We ran ωB97M-V/C-PCM//B3LYP-D4 with no outer waters and a literature proton hydration energy on the dissociation of aqueous [Cu(C2H8N2)(H2O)3]²⁺ into [Cu(C2H8N2)(OH)(H2O)2]⁺ and H⁺ (ligand, in any protonation state: ethylenediamine) (remark: the same calculation in ωB97M-V/SMD missed its lab check) and found that its acid dissociation exponent at 25 °C is 4.4.

We ran PBE0-D3(BJ)/SMD//B3LYP-D4 with 12 explicit outer waters on the dissociation of aqueous [AlF(H2O)5]²⁺ into [AlF(OH)(H2O)4]⁺ and H⁺ (remark: the same calculation in ωB97M-V/SMD missed its lab check; the method's mean absolute error on like measurements is 2.2 log units) and found that its acid dissociation exponent at 25 °C is 4.0.

We ran ωB97M-V/SMD//B3LYP-D4 with no outer waters and a literature proton hydration energy on the loss of H⁺ from the neutral complex [MoO2(C2O4)(H2O)2] to give [MoO2(C2O4)(OH)(H2O)]⁻ in water (ligand, in any protonation state: oxalate) (remark: this method missed its lab check; the method's mean absolute error on like measurements is 4.1 log units) and found that its acid dissociation exponent at 25 °C is -8.4 and its standard reaction Gibbs energy at 25 °C is -47.9 kJ mol⁻¹.

When the dissociation of aqueous [Al(C4H5O6)(H2O)4]²⁺ into [Al(C4H4O6)(H2O)4]⁺ and H⁺ (ligand, in any protonation state: L-tartrate) is calculated with DLPNO-CCSD(T)/CBS//B3LYP-D4 plus ωB97M-V/SMD solvation with no outer waters and a literature proton hydration energy (remark: the same calculation in ωB97M-V/SMD missed its lab check; the method's mean absolute error on like measurements is 4.4 log units), the acid dissociation exponent at 25 °C is -4.2.

We ran LC-ωPBE-D3(BJ)/SMD//B3LYP-D4 with no outer waters and a literature proton hydration energy on [PdCl3(H2O)]⁻ = [PdCl3(OH)]²⁻ + H⁺ (aqueous) (remark: the same calculation in ωB97M-V/SMD missed its lab check; the method's mean absolute error on like measurements is 4.1 log units) and found that its acid dissociation exponent at 25 °C is 12.8.

When the loss of H⁺ from the neutral complex [Cu(HSO4)(H2O)3] to give [Cu(SO4)(H2O)3]⁻ in water (ligand, in any protonation state: sulfate) is calculated with ωB97M-V/C-PCM//B3LYP-D4 with no outer waters and a literature proton hydration energy (remark: the same calculation in ωB97M-V/SMD missed its lab check), the acid dissociation exponent at 25 °C is 0.2.

We ran LC-ωPBE-D3(BJ)/SMD//B3LYP-D4 with no outer waters and a literature proton hydration energy on the dissociation of aqueous [Co(C6H5N3)(H2O)5]²⁺ into [Co(C6H4N3)(H2O)5]⁺ and H⁺ (ligand, in any protonation state: benzotriazole) (remark: the same calculation in ωB97M-V/SMD missed its lab check; the method's mean absolute error on like measurements is 4.1 log units) and found that its acid dissociation exponent at 25 °C is 7.8.

When the acid–base equilibrium [Ga(C3H4N2)(H2O)5]³⁺ ⇌ H⁺ + [Ga(C3H4N2)(OH)(H2O)4]²⁺ in aqueous medium (ligand, in any protonation state: imidazole) is calculated with ωB97M-V/SMD//B3LYP-D4 with no outer waters and a literature proton hydration energy (remark: this method missed its lab check; the method's mean absolute error on like measurements is 4.1 log units), the acid dissociation exponent at 25 °C is -3.9 and the standard reaction Gibbs energy at 25 °C is -22.3 kJ mol⁻¹.

When the acid–base equilibrium [In(C2H3N3)(H2O)5]³⁺ ⇌ H⁺ + [In(C2H3N3)(OH)(H2O)4]²⁺ in aqueous medium (ligand, in any protonation state: 1,2,4-triazole) is calculated with ωB97M-V/SMD//B3LYP-D4 with no outer waters and a literature proton hydration energy (remark: this method missed its lab check; the method's mean absolute error on like measurements is 4.1 log units), the acid dissociation exponent at 25 °C is -1.8 and the standard reaction Gibbs energy at 25 °C is -10.5 kJ mol⁻¹.

We ran r²SCAN-D4/SMD//B3LYP-D4 with no outer waters and a literature proton hydration energy on the aqueous equilibrium [In(C3H2O4)(H2O)4]⁺ ⇌ [In(C3H2O4)(OH)(H2O)3] + H⁺ (ligand, in any protonation state: malonate) (remark: the same calculation in ωB97M-V/SMD missed its lab check; the method's mean absolute error on like measurements is 4.0 log units) and found that its acid dissociation exponent at 25 °C is 1.1.

When the dissociation step [PdCl(H2O)3]⁺ = [PdCl(OH)(H2O)2] + H⁺ (aqueous) is calculated with DLPNO-CCSD(T)/CBS//B3LYP-D4 plus ωB97M-V/SMD solvation with no outer waters and a literature proton hydration energy (remark: the same calculation in ωB97M-V/SMD missed its lab check; the method's mean absolute error on like measurements is 4.4 log units), the acid dissociation exponent at 25 °C is 1.5.

We ran r²SCAN-D4/SMD//B3LYP-D4 with 12 explicit outer waters on the aqueous equilibrium [Co(HO2)(H2O)5]⁺ ⇌ [Co(HO2)(OH)(H2O)4] + H⁺ (ligand, in any protonation state: peroxide) (remark: the same calculation in ωB97M-V/SMD missed its lab check; the method's mean absolute error on like measurements is 2.6 log units) and found that its acid dissociation exponent at 25 °C is 6.8.